Simulation summary

According to r2SCAN meta-GGA, Ca6Ag2Sn7 (C2/m, no. 12) has a 4d orbital population per Ag atom (occupied states) of 9.8, an occupied Ag 4d band center relative to the Fermi level of -5.28 eV, a 5s orbital population per Sn atom (occupied states) of 1.6, an occupied Sn 5s band center relative to the Fermi level of -7.21 eV, a 5p orbital population per Sn atom (occupied states) of 3.5 and an occupied Sn 5p band center relative to the Fermi level of -2.11 eV.
According to r2SCAN meta-GGA, Au3AlBi2 (Pm, no. 6) has a stiffness matrix element C46 of -13.7 GPa.
According to r2SCAN meta-GGA, Na4OsO5 (I4, no. 79) has a magnetization of 0.19 T.
According to r²SCAN+rVV10, Ag3HfCl8 (C222) has a calculated band gap with SOC of 0.00 eV.